{"formula": "SrSnS3", "sg": "Pnma", "xc": "a photodiode's simulation (drift-diffusion, with HSE06's gap and AMSET on r2SCAN's bands)", "remark": "for evenly absorbed light, since the calculation absorbs none", "photodiode cut-off frequency [GHz]": 0.90, "saturation photocurrent density [A/cm²]": 238.9}
{"formula": "wurtzite beryllia", "xc": "a photodiode's simulation (drift-diffusion, with HSE06's gap and AMSET on r2SCAN's bands)", "remark": "for evenly absorbed light, since the calculation absorbs none", "photodiode cut-off frequency [GHz]": 14.53, "saturation photocurrent density [A/cm²]": 2709.6}
{"formula": "Tl2BeSnTe4", "sg": "I-42m", "case": "wavelength: 530, thickness: 500, diameter: 5, bias: 0, gap: HSE06, bands: semilocal, shift: 0.33", "xc": "a photodiode's simulation (drift-diffusion from r2SCAN+rVV10 and HSE06, with an input set by hand)", "remark": "with an input set by hand", "photodiode cut-off frequency [GHz]": 3.40, "quantum efficiency under 530 nm illumination [%]": 100, "bandwidth-efficiency product (BEP) [GHz]": 3.40, "saturation photocurrent density [A/cm²]": 627.5}
{"formula": "Ra3Sc2O5I2", "sg": "I4/mmm, no. 139", "xc": "a photodiode's simulation (drift-diffusion, with HSE06's gap and AMSET on r2SCAN's bands)", "photodiode cut-off frequency [GHz]": 1.56, "bandwidth-efficiency product (BEP) [GHz]": 1.56, "saturation photocurrent density [A/cm²]": 188.3, "quantum efficiency under 193 nm illumination [%]": 100}